Simulation summary

At the r²SCAN+rVV10 shifted to the HSE06 gap level, C13H10BrN3 in P21 shows a n(0) of 1.90, an optical dielectric constant of 3.62, an index of refraction n for 589 nm light of 1.99, a long-wavelength birefringence of 0.409, an optical birefringence at 589 nm of 0.486 and an Abbe number of 13.
According to r²SCAN+rVV10 shifted to the HSE06 gap, K2LiLuCl6 in Fm-3m has a n(0) of 1.70, an optical dielectric constant of 2.88, an index of refraction n for 589 nm light of 1.72, an Abbe number of 43, a direct-transition absorption onset at α = 1 × 10⁴ cm⁻¹ of 6.69 eV and a computed E_onset − E_g of 0.16 eV.
According to r²SCAN+rVV10 shifted to the HSE06 gap, ordered LiSn0.5Ge0.5Br3 in R3 has a n(0) of 2.10, an optical dielectric constant of 4.43, an index of refraction n for 589 nm light of 2.21, a long-wavelength birefringence of 0.025, an optical birefringence at 589 nm of 0.034 and an Abbe number of 14.
At the r²SCAN+rVV10 shifted to the HSE06 gap level, Rb2Ce2NpS6 in C2/m shows a n(0) of 2.08, an optical dielectric constant of 4.34, an index of refraction n for 589 nm light of 2.33, a long-wavelength birefringence of 0.259, an optical birefringence at 589 nm of 0.536 and a direct-transition absorption onset at α = 1 × 10⁴ cm⁻¹ of 2.38 eV.